Computed values

With BEEF-vdW, we obtain for HfSi2 [C2/c] a density of states within about 0.4 eV of the Fermi energy of 0.271 states/eV per atom. With PBEsol, we obtain for La4BiAs2Te [P2/m] a density of states within about 0.4 eV of the Fermi energy of 0.336 states/eV per atom. With BEEF-vdW, we obtain for the neutral Mo vacancy in HfMoCr$_{4}$ [F-43m] (24-atom host supercell) a density of states within about 0.4 eV of the Fermi energy of 1.018 states/eV per atom. With HSE06, we obtain for Sr4Ni2Pt6Si3Ge5 [Fmm2] (remark: doubtful: the cells may differ in a second way, such as a distortion that only some of them made, so their differences needn't come from the stated change) a density of states within about 0.4 eV of the Fermi energy of 0.378 states/eV per atom. With N12, we obtain for W replacing Ta (next to 12 Pd) in Ta$_{3}$Pd$_{7}$Au$_{2}$ [I4/mmm] (site fraction 1/6) a density of states within about 0.4 eV of the Fermi energy of 0.575 states/eV per atom. Calculations on the neutral Sc vacancy in MgScGa [P31m] (27-atom host supercell) with MGGAC yield a density of states within about 0.4 eV of the Fermi energy of 0.406 states/eV per atom. With r²SCAN, we obtain for neutral H at an interstitial site in Hf$_{2}$ZrPd$_{9}$ [P4/mmm] (24-atom host supercell) (remark: doubtful: the average over energy may be far from the value at the Fermi level itself, and can even change the other way) a density of states within about 0.4 eV of the Fermi energy of 0.278 states/eV per atom. Calculations on the neutral Y vacancy in Y$_{2}$ScGa$_{9}$ [P4/mmm] (48-atom host supercell) with optPBE-vdW yield a density of states within about 0.4 eV of the Fermi energy of 0.402 states/eV per atom. Calculations on Fe replacing Ge in A15 Cr$_{3}$Ge (site fraction 1/8) with r2SCAN+rVV10 yield a density of states within about 0.4 eV of the Fermi energy of 0.721 states/eV per atom, a spin polarization near the Fermi level of -1.58 %, a M$_{tot}$ per cell of 3.303 Bohr magnetons and a max. atomic spin moment m$_{s}$ of 2.558 Bohr magnetons. With rMS-RPBEl, we obtain for the neutral La vacancy (next to 9 Te) in La$_{4}$SbTe$_{7}$ [P-4m2] (24-atom host supercell) (remark: doubtful) a density of states within about 0.4 eV of the Fermi energy of 0.369 states/eV per atom. Calculations on Si replacing Al in Sr$_{3}$Al$_{2}$SnO$_{9}$ [P-3m1] (x_Si = 16.7%) with HISS (remark: doubtful: the average over energy may be far from the value at the Fermi level itself, and can even change the other way) yield a density of states within about 0.4 eV of the Fermi energy of 0.364 states/eV per atom. With r²SCAN, we obtain for Pd replacing Co in FeCo$_{2}$Ga [Fm-3m] (site fraction 1/16) a density of states within about 0.4 eV of the Fermi energy of 0.379 states/eV per atom, a spin polarization near the Fermi level of -7.97 %, a M$_{tot}$ per cell of 41.59 Bohr magnetons and a max. atomic spin moment m$_{s}$ of 3.016 Bohr magnetons.